First-principles data

* 5-layer stack of BN in Ab Ca Ac Ba Ab stacking, site order: bottom to top, uppercase = anion: rev-vdW-DF2 with spin-orbit coupling (remark: not checked against measurements) difference in mean electrostatic potential at the atomic sites (layer 2 minus layer 1, counted from the bottom) -105.1 mV, difference in mean electrostatic potential at the atomic sites (layer 3 minus layer 2, counted from the bottom) -5.2 mV, difference in mean electrostatic potential at the atomic sites (layer 4 minus layer 3, counted from the bottom) -138.0 mV, difference in mean electrostatic potential at the atomic sites (layer 5 minus layer 4, counted from the bottom) -30.8 mV